Computed values

* rutile GeO₂ (P4₂/mnm), complex of an Al dopant on a Ge site and an Al dopant on a Ge site (Al_{Ge}–Al_{Ge}), charge -1, spin 1/2, about Cs symmetry, nucleus: Ge with 6 O at 1.84 to 1.97 Å, 1.97 Å from the atom with the most spin: HSE06 quadrupole coupling eQVzz/h of ⁷³Ge 22.6 MHz, field-gradient asymmetry η 0.07, net spin on the atom (in its Voronoi cell) -0.008 electrons, net s spin on the atom (in its PAW sphere) -0.003 electrons, net p spin on the atom (in its PAW sphere) -0.007 electrons, net d spin on the atom (in its PAW sphere) -0.002 electrons